First-principles data

Compound & Case & Method & Remark & Result \\
\hline
the aqueous equilibrium [Zn(H2O)6]²⁺ + C6H8N3O2⁻ ⇌ [Zn(C6H8N3O2)(H2O)3]⁺ + 3 H2O & ligand, in any protonation state: L-histidinate & ωB97M-V/SMD//B3LYP-D4 with 12 explicit outer waters & this method missed its lab check; the method's mean absolute error on like measurements is 2.5 log units & log10 of the association constant at 25 °C 11.1; ΔG°_rxn(25 °C) -63.6 kJ/mol \\
the aqueous equilibrium [Y(H2PO4)(H2O)7]²⁺ + H2PO4⁻ ⇌ [Y(H2PO4)2(H2O)6]⁺ + H2O & ligand, in any protonation state: phosphate & PBE0-D3(BJ)/SMD//B3LYP-D4 with no outer waters & the same calculation in ωB97M-V/SMD missed its lab check; the method's mean absolute error on like measurements is 10.0 log units & log10 of the association constant at 25 °C 9.3 \\
aqueous complexation reaction [Ce(H$_2$O)$_8$]³⁺ + C$_2$H$_3$O$_3$⁻ = [Ce(C$_2$H$_3$O$_3$)(H$_2$O)$_7$]²⁺ + H$_2$O & ligand, in any protonation state: glycolate & r²SCAN-D4/SMD//B3LYP-D4 with 12 explicit outer waters & the same calculation in ωB97M-V/SMD missed its lab check; the method's mean absolute error on like measurements is 2.9 log units; Ce's f orbital was held fixed, which can move it by several kJ/mol & log10 of the association constant at 25 °C 3.1 \\
the aqueous equilibrium [Bi(C6H4O2)(H2O)3]⁺ + C6H4O2²⁻ ⇌ [Bi(C6H4O2)2]⁻ + 3 H2O & ligand, in any protonation state: catecholate & ωB97M-V/C-PCM//B3LYP-D4 with no outer waters & the same calculation in ωB97M-V/SMD missed its lab check & log10 of the association constant at 25 °C 42.9 \\
formation of [Ti(C$_5$H$_7$O$_2$)(H$_2$O)$_4$]²⁺ and 2 H$_2$O from [Ti(H$_2$O)$_6$]³⁺ and C$_5$H$_7$O$_2$⁻ in aqueous solution & ligand, in any protonation state: acetylacetonate & LC-ωPBE-D3(BJ)/SMD//B3LYP-D4 with no outer waters & the same calculation in ωB97M-V/SMD missed its lab check; the method's mean absolute error on like measurements is 10.4 log units & log10 of the association constant at 25 °C 25.8 \\
conversion of aqueous [Ru(C$_2$H$_3$O$_2$)$_2$(H$_2$O)$_4$]⁺ and C$_2$H$_3$O$_2$⁻ into dissolved [Ru(C$_2$H$_3$O$_2$)$_3$(H$_2$O)$_3$] plus H$_2$O & ligand, in any protonation state: acetate & PBE0-D3(BJ)/SMD//B3LYP-D4 with 12 explicit outer waters & the same calculation in ωB97M-V/SMD missed its lab check; the method's mean absolute error on like measurements is 3.3 log units & log10 of the association constant at 25 °C 1.7 \\
the aqueous equilibrium [Mn(C3H2O4)(H2O)4] + C3H2O4²⁻ ⇌ [Mn(C3H2O4)2(H2O)2]²⁻ + 2 H2O & ligand, in any protonation state: malonate & r²SCAN-D4/SMD//B3LYP-D4 with no outer waters & the same calculation in ωB97M-V/SMD missed its lab check; the method's mean absolute error on like measurements is 10.1 log units & log10 of the association constant at 25 °C 9.5 \\
displacement of 3 H$_2$O from [Ge(H$_2$O)$_4$]²⁺(aq) by C$_4$H$_4$O$_6$²⁻(aq) to form [Ge(C$_4$H$_4$O$_6$)(H$_2$O)](aq) & ligand, in any protonation state: L-tartrate & DLPNO-CCSD(T)/CBS//B3LYP-D4 plus ωB97M-V/SMD solvation with no outer waters & the same calculation in ωB97M-V/SMD missed its lab check; the method's mean absolute error on like measurements is 9.5 log units & log10 of the association constant at 25 °C 30.3 \\
the aqueous equilibrium [Mn(H2O)6]²⁺ + I⁻ ⇌ [MnI(H2O)5]⁺ + H2O & - & r²SCAN-D4/SMD//B3LYP-D4 with no outer waters & the same calculation in ωB97M-V/SMD missed its lab check; the method's mean absolute error on like measurements is 10.1 log units & log10 of the association constant at 25 °C 4.1 \\
the aqueous equilibrium [Ba(H2O)9]²⁺ + Br⁻ ⇌ [BaBr(H2O)7]⁺ + 2 H2O & - & ωB97M-V/C-PCM//B3LYP-D4 with no outer waters & the same calculation in ωB97M-V/SMD missed its lab check & log10 of the association constant at 25 °C 0.9 \\
aqueous equilibrium [Ce(H2O)8]³⁺ + C4H2O4²⁻ ⇌ [Ce(C4H2O4)(H2O)8]⁺ & ligand, in any protonation state: maleate & PBE0-D3(BJ)/SMD//B3LYP-D4 with 12 explicit outer waters & the same calculation in ωB97M-V/SMD missed its lab check; the method's mean absolute error on like measurements is 3.3 log units & log10 of the association constant at 25 °C 3.3 \\
the aqueous equilibrium [Cu(H2O)6]²⁺ + C6H6NO6³⁻ ⇌ [Cu(C6H6NO6)(H2O)2]⁻ + 4 H2O & ligand, in any protonation state: nitrilotriacetate & r²SCAN-D4/SMD//B3LYP-D4 with no outer waters & the same calculation in ωB97M-V/SMD missed its lab check; the method's mean absolute error on like measurements is 10.1 log units & log10 of the association constant at 25 °C 36.5 \\